DFT results

r²SCAN run on GdGaO2 (space group C2/m) finished: volume per atom = 16 A^3/atom
r²SCAN run on YScO₂(O₂) (space group P2/c) finished: volume per atom = 12 A^3/atom
r2SCAN+rVV10 run on MoTlAsS (space group R3m) finished: volume per atom = 20 A^3/atom
r2SCAN+U run on Ru₂VO₅ (space group Pm) finished: volume per atom = 10 A^3/atom